non-polar Pbcn phase of Hf0.5Zr0.5O2 with 6.25% of the cations replaced by Sc and 3.12% by W, stress-free, one quasi-random Zr15Hf14Sc2WO64 cell; r²SCAN+rVV10; ECN(Sc): 5.9; d_mean(Sc), bond length: 2.106 Å; ECN(Hf): 5.7; d_mean(Hf), bond length: 2.076 Å; ECN(Zr): 5.8; d_mean(Zr), bond length: 2.095 Å
monoclinic P21/c ZrO2 with 12.5% cation-site Sc doping and 3.12% of O sites vacant for charge compensation, clamped to the polar phase's (001) plane at -2% biaxial strain, in its own lowest orientation, one quasi-random Zr28Sc4O62 cell; r²SCAN+rVV10; ECN(Sc): 6.1; d_mean(Sc), bond length: 2.102 Å; ECN(Zr): 6.5; d_mean(Zr), bond length: 2.114 Å; ECN(O): 3.4; d_mean(O), bond length: 2.113 Å
Pbcn-Hf0.5Zr0.5O2 containing 3.12 at.% Sc (cation basis) and 1.56 at.% H (anion basis), stress-free, one quasi-random Zr16Hf15ScO63H cell; r²SCAN+rVV10; ECN(Sc): 5.9; d_mean(Sc), bond length: 2.100 Å; ECN(Hf): 5.8; d_mean(Hf), bond length: 2.080 Å; ECN(Zr): 5.8; d_mean(Zr), bond length: 2.094 Å